Calculated properties

Compound, Space group, System, Theory, Bulk modulus [GPa]
half-Heusler HfNiSn, F-43m, -, PET-OMAD-S (machine-learned potential), 123
LuH2, "Fm-3m, No. 225", with the lattice vectors of LaH2, PBE, 16
Cu3Ir, Pm-3m, -, PBEsol, 223
ScGaAl2N4, "P4mm, No. 99", -, PET-MAD-S 1.6 (machine-learned potential), 231
Ni2ZrSi2, I4/mmm, -, PET-OMAD-S (machine-learned potential), 167
CsCl-type MgRh, -, -, PET-OMAD-S (machine-learned potential), 122
Ta2Nb3, R-3m, -, r²SCAN, 187
CsCl-type MgPd, Pm-3m, -, PBEsol, 105